Computed values

1. delafossite AgScO2: DD-r2SCANH with spin-orbit coupling excess of the least direct gap over the band gap by DD-r2SCANH 0.67 eV
2. orthorhombic Rb2AgCl3 (Pnma): DD-r2SCANH with spin-orbit coupling excess of the least direct gap over the band gap by DD-r2SCANH 0.00 eV
3. Bi4Si3O12 (I-43d): DD-r2SCANH with spin-orbit coupling excess of the least direct gap over the band gap by DD-r2SCANH 0.07 eV
4. pseudobrookite Ga2TiO5: DD-r2SCANH with spin-orbit coupling excess of the least direct gap over the band gap by DD-r2SCANH 0.09 eV
5. Cs2PdBr4 (P4/mmm): DD-r2SCANH with spin-orbit coupling excess of the least direct gap over the band gap by DD-r2SCANH 0.04 eV
6. tetragonal KAgO (I4/mmm): DD-r2SCANH with spin-orbit coupling excess of the least direct gap over the band gap by DD-r2SCANH 0.03 eV
7. wolframite-type scandium tantalate: DD-r2SCANH with spin-orbit coupling excess of the least direct gap over the band gap by DD-r2SCANH 0.00 eV
8. TlBiO2 (P21/m): DD-r2SCANH with spin-orbit coupling excess of the least direct gap over the band gap by DD-r2SCANH 0.78 eV
9. layered LiRhO2 (R-3m): DD-r2SCANH with spin-orbit coupling excess of the least direct gap over the band gap by DD-r2SCANH 0.03 eV
10. tetragonal CuGaCl4 (P-42c): DD-r2SCANH with spin-orbit coupling excess of the least direct gap over the band gap by DD-r2SCANH 0.01 eV
11. monoclinic Hg(BF4)F (C2/c): DD-r2SCANH with spin-orbit coupling excess of the least direct gap over the band gap by DD-r2SCANH 0.17 eV
12. rhombohedral calcium hexafluorotitanate (R-3): DD-r2SCANH excess of the least direct gap over the band gap by DD-r2SCANH 0.00 eV